rock-salt ScBi by LDA -> DOS near E<sub>F</sub> (about ±0.2 eV) 0.189 states/eV per atom, average Fermi velocity 6.662 10⁵ m/s
SnHgSeTe (Pmm2), +4.5% uniaxial strain along [010], other dimensions held by rSCAN -> DOS near E<sub>F</sub> (about ±0.2 eV) 0.182 states/eV per atom, average Fermi velocity 6.340 10⁵ m/s, E(ε) − E(0) 15.19 meV/atom, uniaxial stress (tension positive) 3.352 GPa
GeZn<sub>3</sub>O<sub>4</sub> (P4/mmm, tetragonal), keeping the CdZn<sub>3</sub>O<sub>4</sub> lattice by r2SCAN -> DOS near E<sub>F</sub> (about ±0.2 eV) 0.056 states/eV per atom
HfReS<sub>2</sub>Se<sub>2</sub>, atomically thin sheet, keeping the MoReS<sub>2</sub>Se<sub>2</sub> lattice by r2SCAN -> DOS near E<sub>F</sub> (about ±0.2 eV) 0.392 states/eV per atom